DFT results

monoclinic yttrium platinum telluride (Y3PtTe) (P2_1/m); r2SCAN+rVV10; real permittivity ε′ at 633 nm -0.83; optical dielectric constant (imaginary part, 633 nm) 12